r²SCAN+rVV10 gives a surface F atom (bonded to Si, and to Ta of the adsorbate; 0.2 Å above the adsorbate-free surface's top heavy atom) beside intact adsorbed Ta(NMe2)5 on (2×1)-reconstructed Si(100) surface with each dimer atom capped by one F (coverage 0.85 per nm²) (remark: at best metastable, as a reacted form is lower) a bond length F-Si of 1.93 Å and a bond length F-Ta (to the adsorbate) of 2.26 Å.